Simulation summary

| Compound | Space group | Case | Theory | Result |
|---|---|---|---|---|
| trigonal Bi$_2$Ag | P$\bar{3}$m1 | - | vdW-DF2 | bulk elastic modulus 36 GPa |
| V6MoRu | P4/mmm | - | HSE06 hybrid DFT | calculated band gap E$_g$ 0.00 eV |
| hexagonal Sn$_2$HgNiU$_2$ | P$\bar{6}$m2 | - | HSE06 hybrid DFT | calculated band gap E$_g$ 0.00 eV |
| Co4Pd5PtNi2 | P1 | P1 order with 35% unlike pairs | HISS | calculated band gap E$_g$ 0.00 eV |